First-principles data

| compound | space group | theory | remark | enthalpy of formation [eV atom⁻¹] |
|---|---|---|---|---|
| orthorhombic RhAgW2 | Pmm2, #25 | PBEsol | - | 0.27 |
| tetragonal GaAl3Ru6W2 | I4mm, #107 | PBEsol | - | -0.42 |
| cubic TiY3O | Pm-3m, #221 | SevenNet-l3i5 (machine-learned potential) | - | -1.10 |
| tetragonal RuIrTiGe | I-4m2, #119 | AM05 | doubtful: it includes the strain energy of another functional's geometry | -0.63 |
| tetragonal PtRh2LuB | P4/mmm, #123 | PET-OMat-S (machine-learned potential) | - | -0.88 |
| triclinic AgSrI5Br | P1, #1 | rev-vdW-DF2 | doubtful: it includes the strain energy of another functional's geometry | -0.98 |
| monoclinic Al2Si2S5O | Cm, #8 | r2SCAN | - | -1.18 |
| rhombohedral La2SbSe | R-3m, #166 | r²SCAN+D3(BJ)-ATM | - | -1.91 |
| hexagonal AlAu2Ta | P63/mmc, #194 | vdW-DF2 | - | 0.08 |
| Hf4RuAl | I422 | mBEEF | - | -0.33 |
| tetragonal CdZnGeSiAs4 | I-4, #82 | MACE-MPA-0 (machine-learned potential) | - | -0.10 |
| tetragonal InRuZr2 | P4/mmm, #123 | AM05 | - | -0.44 |
| rhombohedral Pb3MgSe3Te | R3m, #160 | LDA | - | -0.52 |
| TaIrRhAl | I-4m2 | HSE06 | - | -1.00 |
| triclinic Cd2Zn2Se2TeS | P1, #1 | r2SCAN | - | -0.75 |
| trigonal WGaCN | P3m1, #156 | RPA@r²SCAN | - | 0.18 |
| tetragonal Mo2MgSi2 | P4/mbm, #127 | PBEsol | - | -0.37 |
| orthorhombic GaAl2In2Sb4As | Imm2, #44 | HSE06 | doubtful: it includes the strain energy of another functional's geometry | -0.27 |
| triclinic In2Cu2STe2Se | P1, #1 | PET-MAD-S 1.6 (machine-learned potential) | - | -0.47 |
| monoclinic Ca2Ge4As3P | Pm, #6 | r²SCAN+rVV10 | - | -0.49 |
| LaZn3Ga | I4mm | HSE06 | - | -0.48 |
| Ti2NbAlC2 | P63mc | PBEsol | - | -0.79 |
| monoclinic Al2Li2SeS3 | C2, #5 | optB88-vdW | - | -1.46 |
| trigonal Al6AsN5 | P31m, #157 | r2SCAN | - | -1.29 |